First-principles data

Calculations on CF₃COOH adsorption on OH- and H-covered Si(100)-2×1, one OH and one H per dimer, all OH on the same side of the row (coverage 0.85 per nm², intact) with r2SCAN+rVV10 (remark: not checked against measurements; at best metastable, as a reacted form is lower in r2SCAN+rVV10) yield an E_slab+ads − E_slab − E_ads,free of -0.83 eV.
With RPA@PBEsol//r2SCAN+rVV10, we obtain for acetic acid adsorbed on α-cristobalite SiO2(101) with 4.9 Si-CH3 per nm² (coverage 0.61 per nm², intact) (remark: not checked against measurements) an E_slab+ads − E_slab − E_ads,free of -0.38 eV.